{"formula": "gas-phase reaction HfCpCl3 + SiH3NHSiH3 → Hf(N(SiH3)2)Cl3 + CpH", "case": "second reactant: a molecular model of an imide bridge; surface modeled: silicon nitride", "xc": "PW6B95-D3(BJ)//ωB97X-D3(BJ)", "remark": "not checked against measurements", "ΔH of reaction at 298 K [kJ/mol]": 78.1}
{"formula": "the gas-phase reaction Al(N(CH3)2)(C2H5)2 → Al(C2H5)2 + N(CH3)2", "xc": "r2SCAN-D4//PBE0-D3(BJ)", "remark": "not checked against measurements", "molar reaction enthalpy at 298 K [kJ/mol]": 364.4}
{"formula": "gas-phase reaction chd → cyclo[CH2CHCHCHCHCH] + H", "case": "chd: 1,3-cyclohexadiene", "xc": "PBE0-D3(BJ)", "molar reaction enthalpy at 298 K [kJ/mol]": 293.6, "reaction entropy at 298 K and 1 bar [J/(mol K)]": 113}
{"formula": "gas-phase oxygen transfer Rh(acac) + N2O → RhO(acac) + N2", "case": "acac: acetylacetonate", "xc": "ωB97M-V//ωB97X-D3(BJ)", "remark": "this method missed its lab check on transition metals' reaction enthalpies; a ground state's spin is unsure", "ΔH of reaction at 298 K [kJ/mol]": -213.3, "reaction Gibbs free energy (T = 100 °C, p = 1 bar) [kJ/mol]": -212.6, "reaction Gibbs free energy (T = 200 °C, p = 1 bar) [kJ/mol]": -212.5, "reaction Gibbs free energy (T = 300 °C, p = 1 bar) [kJ/mol]": -212.4, "reaction Gibbs free energy (T = 400 °C, p = 1 bar) [kJ/mol]": -212.3}
{"formula": "oxidative addition reaction Co(CO)3 + HCl → CoHCl(CO)3 in the gas phase", "xc": "PW6B95-D3(BJ)//ωB97X-D3(BJ)", "remark": "the same calculation in ωB97M-V missed its lab check on transition metals' reaction enthalpies; the path may end in a higher isomer of the product", "ΔH of reaction at 298 K [kJ/mol]": -56.4}
{"formula": "gas-phase reaction BH2F → BF + H2", "xc": "ωB97M(2)//PBE0-D3(BJ)", "remark": "not checked against measurements", "molar reaction enthalpy at 298 K [kJ/mol]": 208.1}
{"formula": "gas-phase reaction AlMe2(NEtMe) → AlMe2(NHMe) + C2H4", "xc": "ωB97M-V//PBE0-D3(BJ)", "remark": "not checked against measurements", "enthalpy change of the reaction at 298 K [kJ/mol]": 75.3, "Gibbs energy change on reaction at 298 K and 1 bar [kJ/mol]": 26, "Gibbs energy change on reaction at 500 K and 1 bar [kJ/mol]": -10, "Gibbs energy change on reaction at 700 K and 1 bar [kJ/mol]": -45}
{"formula": "gas-phase reaction TiCp2(NMe2)2 → TiCp2H(NMe2) + MeN=CH2", "xc": "ωB97M-V//PBE0-D3(BJ)", "remark": "not checked against measurements", "enthalpy change of the reaction at 298 K [kJ/mol]": 101.3, "Gibbs energy change on reaction at 298 K and 1 bar [kJ/mol]": 48, "Gibbs energy change on reaction at 500 K and 1 bar [kJ/mol]": 11, "Gibbs energy change on reaction at 700 K and 1 bar [kJ/mol]": -26}
{"formula": "the gas-phase reaction Cu(P(CH3)3)(acac) → Cu(acac) + P(CH3)3", "case": "acac: acetylacetonate", "xc": "ωB97M-V//PBE0-D3(BJ)", "remark": "not checked against measurements", "molar reaction enthalpy at 298 K [kJ/mol]": 165.5}
{"formula": "gas-phase abstraction Pt(acac)2 + OH → Pt(CH3C(O)CHC(CH2)O)(acac) + H2O", "case": "acac: acetylacetonate", "xc": "PBE0-D3(BJ)//ωB97X-D3(BJ)", "remark": "the same calculation in ωB97M-V missed its lab check on transition metals' reaction enthalpies", "ΔH of reaction at 298 K [kJ/mol]": -99.9}
{"formula": "the gas-phase oxidative addition Ru(CH2CHCHCH2)(CO)2 + SiH2Cl2 → Ru(CH2CHCHCH2)(SiH2Cl)Cl(CO)2", "xc": "ωB97M-V//ωB97X-D3(BJ)", "remark": "this method missed its lab check on transition metals' reaction enthalpies", "ΔH of reaction at 298 K [kJ/mol]": -60.1, "reaction Gibbs free energy (T = 100 °C, p = 1 bar) [kJ/mol]": 9.3, "reaction Gibbs free energy (T = 200 °C, p = 1 bar) [kJ/mol]": 28.2, "reaction Gibbs free energy (T = 300 °C, p = 1 bar) [kJ/mol]": 46.9, "reaction Gibbs free energy (T = 400 °C, p = 1 bar) [kJ/mol]": 65.6}
{"formula": "gas-phase reaction Si(CH3)3(N(CH3)2) + SiF(OSiH3)3 → SiF(CH3)3 + Si(OSiH3)3(N(CH3)2)", "case": "second reactant: a molecular model of a fluoride; surface modeled: silica", "xc": "PW6B95-D3(BJ)//ωB97X-D3(BJ)", "remark": "not checked against measurements", "ΔH of reaction at 298 K [kJ/mol]": -18.8}
{"formula": "gas-phase abstraction Ru(cymene)(tmm) + H → Ru(cyclo[C(CH(CH3)2)CHCHC(CH2)CHCH])(tmm) + H2", "case": "cymene: p-cymene, tmm: trimethylenemethane", "xc": "ωB97M-V//ωB97X-D3(BJ)", "remark": "this method missed its lab check on transition metals' reaction enthalpies", "ΔH of reaction at 298 K [kJ/mol]": -46.4, "reaction Gibbs free energy (T = 100 °C, p = 1 bar) [kJ/mol]": -51.0, "reaction Gibbs free energy (T = 200 °C, p = 1 bar) [kJ/mol]": -52.7, "reaction Gibbs free energy (T = 300 °C, p = 1 bar) [kJ/mol]": -54.5, "reaction Gibbs free energy (T = 400 °C, p = 1 bar) [kJ/mol]": -56.3}
{"formula": "the gas-phase reaction Mg(tBu)2 → MgH(tBu) + Me2C=CH2", "xc": "ωB97M-V//PBE0-D3(BJ)", "remark": "not checked against measurements", "enthalpy change of the reaction at 298 K [kJ/mol]": 57.4, "Gibbs energy change on reaction at 298 K and 1 bar [kJ/mol]": 8, "Gibbs energy change on reaction at 500 K and 1 bar [kJ/mol]": -29, "Gibbs energy change on reaction at 700 K and 1 bar [kJ/mol]": -65}
{"formula": "bimolecular gas-phase insertion step SiH2 + TaCl5 → Ta(SiH2Cl)Cl4", "xc": "PW6B95-D3(BJ)//ωB97X-D3(BJ)", "remark": "the same calculation in ωB97M-V missed its lab check on transition metals' reaction enthalpies; the bond is only partly broken in the product", "ΔH of reaction at 298 K [kJ/mol]": -209.9}
{"formula": "gas-phase reaction ZnCl(OEt) → ZnCl(OH) + C2H4", "xc": "ωB97M-V//PBE0-D3(BJ)", "remark": "not checked against measurements", "enthalpy change of the reaction at 298 K [kJ/mol]": 48.9, "Gibbs energy change on reaction at 298 K and 1 bar [kJ/mol]": 6, "Gibbs energy change on reaction at 500 K and 1 bar [kJ/mol]": -25, "Gibbs energy change on reaction at 700 K and 1 bar [kJ/mol]": -56}
{"formula": "NbF5 + AlH3 → NbHF4 + AlH2F (gas-phase ligand exchange)", "xc": "r2SCAN-D4//ωB97X-D3(BJ)", "remark": "not checked against measurements", "ΔH of reaction at 298 K [kJ/mol]": -17.2}
{"formula": "the gas-phase reaction Al(N(CH3)2)Br2 → AlBr2 + N(CH3)2", "xc": "CCSD(T)//PBE0-D3(BJ)", "remark": "not checked against measurements", "molar reaction enthalpy at 298 K [kJ/mol]": 391.3}
{"formula": "protolytic elimination of H2 from SiH2Cl2 + (CH3)3CNH2 to form SiHCl2NHC(CH3)3 in the gas phase", "xc": "PBE0-D3(BJ)//ωB97X-D3(BJ)", "ΔH of reaction at 298 K [kJ/mol]": -63.7}
{"formula": "gas-phase reaction H2O + Si(O)(OSiH3)2 → Si(OH)2(OSiH3)2", "case": "second reactant: a molecular model of a silanone, which is an Si=O; surface modeled: silica", "xc": "PW6B95-D3(BJ)//ωB97X-D3(BJ)", "remark": "not checked against measurements", "ΔH of reaction at 298 K [kJ/mol]": -293.6}
{"formula": "SiH2Cl2 + AlH3 → SiH3Cl + AlH2Cl (gas-phase ligand exchange)", "xc": "ωB97M-V//ωB97X-D3(BJ)", "remark": "not checked against measurements", "ΔH of reaction at 298 K [kJ/mol]": -68.6, "reaction Gibbs free energy (T = 100 °C, p = 1 bar) [kJ/mol]": -72.2, "reaction Gibbs free energy (T = 200 °C, p = 1 bar) [kJ/mol]": -73.1, "reaction Gibbs free energy (T = 300 °C, p = 1 bar) [kJ/mol]": -74.0, "reaction Gibbs free energy (T = 400 °C, p = 1 bar) [kJ/mol]": -74.8}
{"formula": "gas-phase reaction vtms → SiH(CH3)3 + C2H2", "case": "vtms: vinyltrimethylsilane, SiC5H12", "xc": "CCSD(T)//PBE0-D3(BJ)", "remark": "not checked against measurements", "molar reaction enthalpy at 298 K [kJ/mol]": 174.9}
{"formula": "gas-phase reaction AlH2(CH3) → AlH + CH4", "xc": "rev-vdW-DF2//PBE0-D3(BJ)", "remark": "not checked against measurements", "molar reaction enthalpy at 298 K [kJ/mol]": 103.7}
{"formula": "gas-phase reaction Sn(nPr)Cl3 → SnHCl3 + propene", "xc": "PBE0-D3(BJ)", "remark": "not checked against measurements", "enthalpy change of the reaction at 298 K [kJ/mol]": 136.4, "reaction entropy at 298 K and 1 bar [J/(mol K)]": 161}